Simulation summary

When Ge2 Hf1 Rh3 (space group P6₃/mmc) is calculated with GGA-PBEsol, the lowest optical phonon at the zone centre (negative if imaginary) is 63.85 cm⁻¹.
We ran GGA-PBEsol on Mg1 Sc4 Y5 (space group P4/mmm) and found that its lowest optical phonon at the zone centre (negative if imaginary) is 40.52 cm⁻¹.
When Mo5 Nb1 W4 (space group P4/mmm) is calculated with PET-MAD-S 1.6 (machine-learned potential), the lowest optical phonon at the zone centre (negative if imaginary) is 49.27 cm⁻¹.
We ran MACE-MPA-0+D3(BJ) (machine-learned potential) on InGa2TeSe2 (space group Cm) and found that its lowest optical phonon at the zone centre (negative if imaginary) is 43.25 cm⁻¹.